Simulation summary

## LiCaFeN2 (102) surface (space group P21/c)
DFT (r2SCAN) results
surface energy: 0.97 J/m2

## Mg6Se5S (space group C2/m)
the RPA on formation and cohesion (on r2SCAN's orbitals) results
atomisation energy per atom within the random phase approximation (RPA): 3.46 eV/atom
RPA formation energy: -1.56 eV/atom